## Mo4AlGeC2 (space group P-6m2), on the lattice of Nb4AlGeC2
PET-OMat-S (machine-learned potential) results
Voigt–Reuss–Hill shear modulus: 52.59 GPa
VRH-averaged elastic modulus E: 136.2 GPa
elastic modulus C11: 185.9 GPa
elastic modulus C12: 63.32 GPa
elastic modulus C13: 87.93 GPa
elastic modulus C33: 145.3 GPa

## HfZr2Ni4Ge2Si2 (space group Immm)
PET-OMat-S (machine-learned potential) results
Voigt–Reuss–Hill shear modulus: 88.23 GPa
VRH-averaged elastic modulus E: 223.0 GPa
Voigt-Reuss-Hill Poisson ratio ν_VRH: 0.264
aggregate compressional wave velocity VP: 5.793 km s⁻¹
isotropic aggregate VS: 3.281 km s⁻¹
Debye temperature ΘD from the average sound velocity: 443.6 K

## KCN (space group Pmmn)
vdW-DF3-opt1 results
Voigt–Reuss–Hill shear modulus: 6.40 GPa
VRH-averaged elastic modulus E: 17.32 GPa
Voigt-Reuss-Hill Poisson ratio ν_VRH: 0.353
aggregate compressional wave velocity VP: 4.093 km s⁻¹
isotropic aggregate VS: 1.951 km s⁻¹

## CsGeSbI6 (space group No. 149)
GGA-PBEsol results
Voigt–Reuss–Hill shear modulus: 3.39 GPa
VRH-averaged elastic modulus E: 9.14 GPa
elastic modulus C11: 17.51 GPa
elastic modulus C12: 8.99 GPa
elastic modulus C13: 8.02 GPa

## Co2GaGe (space group No. 225), lattice parameters set to Co2AlGe values
PET-OMat-S (machine-learned potential) results
Voigt–Reuss–Hill shear modulus: 51.47 GPa
VRH-averaged elastic modulus E: 140.8 GPa
elastic modulus C11: 227.9 GPa
elastic modulus C12: 151.9 GPa
elastic modulus C44: 63.07 GPa
Voigt-Reuss-Hill Poisson ratio ν_VRH: 0.368

## CoNi3Ge2Si2 (space group No. 38)
SevenNet-0 (machine-learned potential) results
Voigt–Reuss–Hill shear modulus: 29.61 GPa
VRH-averaged elastic modulus E: 84.42 GPa
Voigt-Reuss-Hill Poisson ratio ν_VRH: 0.426
aggregate compressional wave velocity VP: 5.596 km s⁻¹
isotropic aggregate VS: 2.013 km s⁻¹
Debye temperature ΘD from the average sound velocity: 294.1 K

## Al3Sb2Se (space group Immm), on the lattice of Sc3Sb2Se
PET-OMAD-S (machine-learned potential) results
Voigt–Reuss–Hill shear modulus: 29.16 GPa
VRH-averaged elastic modulus E: 71.32 GPa
Voigt-Reuss-Hill Poisson ratio ν_VRH: 0.223
aggregate compressional wave velocity VP: 4.090 km s⁻¹
isotropic aggregate VS: 2.442 km s⁻¹
Debye temperature ΘD from the average sound velocity: 283.6 K

## Pt2Cd2SeTe3 (space group No. 139)
PET-MAD-S 1.6 (machine-learned potential) results
Voigt–Reuss–Hill shear modulus: 21.63 GPa
VRH-averaged elastic modulus E: 59.29 GPa
elastic modulus C11: 147.6 GPa
elastic modulus C12: 40.29 GPa
elastic modulus C13: 37.51 GPa
elastic modulus C33: 161.6 GPa

## TaFe3 (space group No. 225)
PET-OMat-S (machine-learned potential) results
Voigt–Reuss–Hill shear modulus: 68.58 GPa
VRH-averaged elastic modulus E: 182.1 GPa
Γ-point frequency of the computational cell's topmost phonon branch: 255.2 1/cm
Voigt-Reuss-Hill Poisson ratio ν_VRH: 0.328
aggregate compressional wave velocity VP: 4.889 km s⁻¹
isotropic aggregate VS: 2.474 km s⁻¹

## SrCa2MoN4 (space group No. 31)
PET-MAD-S 1.6 (machine-learned potential) results
Voigt–Reuss–Hill shear modulus: 27.01 GPa
VRH-averaged elastic modulus E: 72.78 GPa
Voigt-Reuss-Hill Poisson ratio ν_VRH: 0.347
aggregate compressional wave velocity VP: 5.508 km s⁻¹
isotropic aggregate VS: 2.663 km s⁻¹
Debye temperature ΘD from the average sound velocity: 343.7 K

## PbGeAs2O8 (space group No. 12), lattice parameters set to BaGeAs2O8 values
r²SCAN results
Voigt–Reuss–Hill shear modulus: 39.32 GPa
VRH-averaged elastic modulus E: 96.81 GPa
Voigt-Reuss-Hill Poisson ratio ν_VRH: 0.231
aggregate compressional wave velocity VP: 4.521 km s⁻¹
isotropic aggregate VS: 2.674 km s⁻¹

## InAl7As7Bi (space group No. 8)
PET-OMat-S (machine-learned potential) results
Voigt–Reuss–Hill shear modulus: 34.87 GPa
VRH-averaged elastic modulus E: 87.67 GPa
Voigt-Reuss-Hill Poisson ratio ν_VRH: 0.257
aggregate compressional wave velocity VP: 5.004 km s⁻¹
isotropic aggregate VS: 2.861 km s⁻¹
Debye temperature ΘD from the average sound velocity: 322.5 K

## InGaAl2Sb4 (space group No. 160)
SevenNet-l3i5 (machine-learned potential) results
Voigt–Reuss–Hill shear modulus: 15.64 GPa
VRH-averaged elastic modulus E: 41.25 GPa
elastic modulus C11: 61.99 GPa
elastic modulus C12: 27.95 GPa
elastic modulus C13: 24.52 GPa
elastic modulus C33: 62.88 GPa

## InGe2Te3 (space group No. 71)
PET-OMat-S (machine-learned potential) results
Voigt–Reuss–Hill shear modulus: 23.78 GPa
VRH-averaged elastic modulus E: 61.44 GPa
Voigt-Reuss-Hill Poisson ratio ν_VRH: 0.292
aggregate compressional wave velocity VP: 3.598 km s⁻¹
isotropic aggregate VS: 1.950 km s⁻¹
Debye temperature ΘD from the average sound velocity: 212.2 K

## Fe2Pt3Ni2 (space group No. 160)
EAM (force field) results
Voigt–Reuss–Hill shear modulus: 52.61 GPa
VRH-averaged elastic modulus E: 144.2 GPa
elastic modulus C11: 280.1 GPa
elastic modulus C12: 154.3 GPa
elastic modulus C13: 129.8 GPa
elastic modulus C33: 290.4 GPa

## La2Co17 (space group No. 166)
PET-OMat-S (machine-learned potential) results
Voigt–Reuss–Hill shear modulus: 56.72 GPa
VRH-averaged elastic modulus E: 147.6 GPa
elastic modulus C11: 204.8 GPa
elastic modulus C12: 98.70 GPa
elastic modulus C13: 75.50 GPa
elastic modulus C33: 205.3 GPa

## TiSi3C4 (space group No. 38)
GGA-PBEsol results
Voigt–Reuss–Hill shear modulus: 113.6 GPa
VRH-averaged elastic modulus E: 287.2 GPa
Voigt-Reuss-Hill Poisson ratio ν_VRH: 0.264
aggregate compressional wave velocity VP: 10.20 km s⁻¹
isotropic aggregate VS: 5.776 km s⁻¹

## CoNi7 (space group No. 187)
PET-OMat-S (machine-learned potential) results
Voigt–Reuss–Hill shear modulus: 82.70 GPa
VRH-averaged elastic modulus E: 217.7 GPa
elastic modulus C11: 326.8 GPa
elastic modulus C12: 145.7 GPa
elastic modulus C13: 118.0 GPa
elastic modulus C33: 358.9 GPa

## BaNiGe3 (space group I4mm)
SevenNet-l3i5 (machine-learned potential) results
Voigt–Reuss–Hill shear modulus: 21.92 GPa
VRH-averaged elastic modulus E: 58.56 GPa
elastic modulus C11: 91.05 GPa
elastic modulus C12: 50.90 GPa
elastic modulus C13: 43.22 GPa
elastic modulus C33: 80.95 GPa

## YbZn2P2 (space group No. 164)
GGA-PBEsol results
remark: doubtful
Voigt–Reuss–Hill shear modulus: 47.27 GPa
elastic modulus C11: 155.5 GPa
Voigt-Reuss-Hill Poisson ratio ν_VRH: 0.254
aggregate compressional wave velocity VP: 4.584 km s⁻¹
isotropic aggregate VS: 2.634 km s⁻¹
Debye temperature ΘD from the average sound velocity: 333.4 K

## La2SbSe (space group No. 227)
SevenNet-0 (machine-learned potential) results
Voigt–Reuss–Hill shear modulus: 19.32 GPa
VRH-averaged elastic modulus E: 52.23 GPa
Γ-point frequency of the computational cell's topmost phonon branch: 143.7 1/cm
total energy with respect to the P4/mmm-ordered phase: -38.05 meV per atom
Voigt-Reuss-Hill Poisson ratio ν_VRH: 0.352
aggregate compressional wave velocity VP: 3.678 km s⁻¹

## YAuPd4 (space group No. 216)
PET-OMat-S (machine-learned potential) results
Voigt–Reuss–Hill shear modulus: 48.97 GPa
VRH-averaged elastic modulus E: 130.6 GPa
elastic modulus C11: 182.2 GPa
elastic modulus C12: 105.2 GPa
elastic modulus C44: 57.54 GPa
Voigt-Reuss-Hill Poisson ratio ν_VRH: 0.334

## Co2SiGe (space group No. 4), lattice parameters set to Ru2SiGe values
SevenNet-0 (machine-learned potential) results
Voigt–Reuss–Hill shear modulus: 22.95 GPa
VRH-averaged elastic modulus E: 62.83 GPa
Voigt-Reuss-Hill Poisson ratio ν_VRH: 0.369
aggregate compressional wave velocity VP: 4.135 km s⁻¹
isotropic aggregate VS: 1.886 km s⁻¹
Debye temperature ΘD from the average sound velocity: 262.2 K

## MnZn6 (space group No. 65)
MACE-MPA-0 (machine-learned potential) results
Voigt–Reuss–Hill shear modulus: 36.67 GPa
VRH-averaged elastic modulus E: 93.96 GPa
Γ-point frequency of the computational cell's topmost phonon branch: 232.7 1/cm
Voigt-Reuss-Hill Poisson ratio ν_VRH: 0.281
aggregate compressional wave velocity VP: 4.212 km s⁻¹
isotropic aggregate VS: 2.324 km s⁻¹

## NaBaZnSb (space group F-43m)
GGA-PBEsol results
Voigt–Reuss–Hill shear modulus: 13.12 GPa
VRH-averaged elastic modulus E: 34.03 GPa
elastic modulus C11: 45.38 GPa
elastic modulus C12: 19.13 GPa
elastic modulus C44: 13.12 GPa

## Sc2Pd4ZnIn (space group No. 12), chemically ordered, C2/m
PET-OMAD-S (machine-learned potential) results
Voigt–Reuss–Hill shear modulus: 29.42 GPa
VRH-averaged elastic modulus E: 81.96 GPa
Γ-point frequency of the computational cell's topmost phonon branch: 236.0 1/cm
total energy with respect to the R-3m-ordered phase: -0.787 meV per atom
Voigt-Reuss-Hill Poisson ratio ν_VRH: 0.393
aggregate compressional wave velocity VP: 4.329 km s⁻¹

## LaCeCu2Si2 (space group No. 164)
SevenNet-0 (machine-learned potential) results
Voigt–Reuss–Hill shear modulus: 26.76 GPa
VRH-averaged elastic modulus E: 72.59 GPa
elastic modulus C11: 135.7 GPa
elastic modulus C12: 76.85 GPa
elastic modulus C13: 66.84 GPa
elastic modulus C33: 90.28 GPa

## NaCuHgSiS4 (space group I-4)
PET-OMat-S+D3(BJ) (machine-learned potential) results
Voigt–Reuss–Hill shear modulus: 16.45 GPa
VRH-averaged elastic modulus E: 45.11 GPa
elastic modulus C11: 75.27 GPa
elastic modulus C12: 50.78 GPa
elastic modulus C13: 50.45 GPa
elastic modulus C33: 72.56 GPa

## CuCoCl3Br (space group No. 1)
PET-OMat-S (machine-learned potential) results
Voigt–Reuss–Hill shear modulus: 4.59 GPa
VRH-averaged elastic modulus E: 11.01 GPa
Γ-point frequency of the computational cell's topmost phonon branch: 323.9 1/cm
Voigt-Reuss-Hill Poisson ratio ν_VRH: 0.201
aggregate compressional wave velocity VP: 2.005 km s⁻¹
isotropic aggregate VS: 1.227 km s⁻¹

## CaLaIrCo (space group Amm2)
PET-OMat-S (machine-learned potential) results
Voigt–Reuss–Hill shear modulus: 20.44 GPa
VRH-averaged elastic modulus E: 54.50 GPa
Voigt-Reuss-Hill Poisson ratio ν_VRH: 0.333
aggregate compressional wave velocity VP: 3.317 km s⁻¹
isotropic aggregate VS: 1.660 km s⁻¹
Debye temperature ΘD from the average sound velocity: 192.0 K

## InAl3AsSb3 (space group No. 160)
SevenNet-l3i5 (machine-learned potential) results
Voigt–Reuss–Hill shear modulus: 17.95 GPa
VRH-averaged elastic modulus E: 47.95 GPa
elastic modulus C11: 74.48 GPa
elastic modulus C12: 36.13 GPa
elastic modulus C13: 33.93 GPa
elastic modulus C33: 81.25 GPa

## RhSeBr (space group P3m1), on the lattice of RhTeBr
DFT-LDA results
Voigt–Reuss–Hill shear modulus: 10.66 GPa
VRH-averaged elastic modulus E: 24.79 GPa
elastic modulus C11: 88.56 GPa
elastic modulus C12: 16.10 GPa
elastic modulus C13: 1.63 GPa